When the (101) surface of Ni2AuSn (I4/mmm) (13.2 Å film) is calculated with r2SCAN, the vacuum work function is 4.68 eV. We ran HSE03 on a 2D form of Ti2Sn3SSe9 (Cm) (2 layers thick) (remark: doubtful) and found that its vacuum work function is 6.06 eV. We ran optB88-vdW on the (010) facet of Ti3Se4 (C2/m) (film 5.2 angstroms in thickness) and found that its vacuum work function is 4.83 eV. When the (10-10) facet of Yb3AuIn3Ge2 (P-62m) (film 18.9 angstroms in thickness) is calculated with r2SCAN, the vacuum work function is 3.25 eV. When the (11-20) surface of AlSnO3 (P-31m) (7.5 Å film) is calculated with r2SCAN (remark: doubtful: a missing or small moment may come from starting with too little spin, or none), the vacuum work function is 3.91 eV. When the (100) facet of Hf2Rh2Au (P4/mbm) (film 3.7 angstroms in thickness) is calculated with HSE06, the vacuum work function is 4.46 eV. We ran r2SCAN on the (010) facet of Y2PdAuAl4 (Amm2) (film 6.5 angstroms in thickness) and found that its vacuum work function is 4.08 eV. When the (10-10) facet of YPdZn (P-62m) (film 18.7 angstroms in thickness) is calculated with PBEsol, the vacuum work function is 3.25 eV. We ran PBEsol on the (11-20) surface of HfNb2WN4 (P-6m2) (5.9 Å film) and found that its vacuum work function is 4.01 eV. When a slab model of the (101) surface of TiBi2 (thickness ≈ 9 Å) is calculated with HSE06, the vacuum work function is 3.97 eV. We ran r²SCAN+rVV10 on the (0001) facet of Ba3CrN3 (P63/m) (film 8.1 angstroms in thickness) and found that its vacuum work function is 2.36 eV. When the (110) facet of V4CrMn (P4/mmm) (film 6.1 angstroms in thickness) is calculated with LDA, the vacuum work function is 4.61 eV. We ran r2SCAN on a slab model of the (100) surface of LaTi2Ga4 (approximately 14 Å thick, indexed in the unit cell of the ordered structure) and found that its vacuum work function is 4.34 eV. When the (0001) surface of Ru2Co (P-3m1) (6.3 Å film) is calculated with PBEsol, the vacuum work function is 5.36 eV. When the (110) facet of tetragonal MoO2 (film 13.1 angstroms in thickness) is calculated with r2SCAN, the vacuum work function is 4.37 eV. Measurements on MoO2 (P21/c) find a work function of 5.9 eV (photoemission spectroscopy). When the (001) facet of BaCuSi (P213) (film 6.5 angstroms in thickness) is calculated with r²SCAN+SOC, the vacuum work function is 2.76 eV.